Calculated properties

Ti3Pt7 (space group C2/m, no. 12), point defect Cl_i by r2SCAN meta-GGA → binding energy for single-Cl insertion -3.92 eV, ΔV_rel(Cl_i) 21.8 Å3, net spin moment change of the simulation cell after inserting one chlorine atom 2.09 Bohr magnetons
La3PbSn6 (space group Cmmm, no. 65), point defect Cl_i by r2SCAN meta-GGA (remark: with one Sn atom pushed out of its site, with the framework broken) → binding energy for single-Cl insertion 1.13 eV
CoAl4 (space group Cmmm, no. 65), point defect Cl_i by r2SCAN meta-GGA (remark: with the framework broken) → binding energy for single-Cl insertion -1.56 eV
Sr3Y(BO3)3 (space group R-3, no. 148), point defect Cl_i by r2SCAN meta-GGA (remark: with one O atom pushed out of its site, with the framework broken) → binding energy for single-Cl insertion -1.55 eV
Ba2Nb5O9 (space group P4/mmm, no. 123), point defect Cl_i by r2SCAN meta-GGA (remark: with one O atom pushed out of its site, with the framework broken) → binding energy for single-Cl insertion -1.20 eV
Ti3Cu2 (space group I4/mmm, no. 139), point defect Cl_i by r2SCAN meta-GGA → binding energy for single-Cl insertion 0.95 eV, ΔV_rel(Cl_i) 18.8 Å3, net spin moment change of the simulation cell after inserting one chlorine atom 0.97 Bohr magnetons
ScWN3 (space group R3c, no. 161), point defect Cl_i by r2SCAN meta-GGA (remark: may include the filling of a band, with the framework broken) → binding energy for single-Cl insertion -2.69 eV
HfZrN2 (space group R-3m, no. 166), point defect Cl_i by r2SCAN meta-GGA (remark: with one N atom pushed out of its site, with the framework broken) → binding energy for single-Cl insertion -6.45 eV
La2AgIn8 (space group P4/mmm, no. 123), point defect Cl_i by r2SCAN meta-GGA (remark: with one In atom pushed out of its site, with the framework broken) → binding energy for single-Cl insertion 1.93 eV
B20 CoSi, point defect Cl_i by r2SCAN meta-GGA (remark: with the framework broken) → binding energy for single-Cl insertion -8.38 eV
NiZnSb (space group F-43m), interstitial Cl by r2SCAN meta-GGA (remark: with the framework broken) → binding energy for single-Cl insertion -2.67 eV
Pd15InBi4 (space group P4/mmm, no. 123), point defect Cl_i by r2SCAN meta-GGA → binding energy for single-Cl insertion -0.39 eV, ΔV_rel(Cl_i) 34.4 Å3, net spin moment change of the simulation cell after inserting one chlorine atom 0.00 Bohr magnetons
HfAl4C4 (space group P-3m1), interstitial Cl by r2SCAN meta-GGA → binding energy for single-Cl insertion -3.99 eV, ΔV_rel(Cl_i) 22.0 Å3, net spin moment change of the simulation cell after inserting one chlorine atom 0.00 Bohr magnetons
GdH2 (space group Fm-3m, no. 225), point defect Cl_i by r2SCAN meta-GGA → binding energy for single-Cl insertion 0.97 eV, ΔV_rel(Cl_i) 17.3 Å3, net spin moment change of the simulation cell after inserting one chlorine atom 0.00 Bohr magnetons
Na2CdGe2Se6 (space group Cc), interstitial Cl by r²SCAN+rVV10 → binding energy for single-Cl insertion 0.22 eV, ΔV_rel(Cl_i) 26.5 Å3, net spin moment change of the simulation cell after inserting one chlorine atom 1 Bohr magnetons
V5Al2C3 (space group R-3m, no. 166), point defect Cl_i by r2SCAN meta-GGA → binding energy for single-Cl insertion -3.39 eV, ΔV_rel(Cl_i) 18.4 Å3, net spin moment change of the simulation cell after inserting one chlorine atom 0.00 Bohr magnetons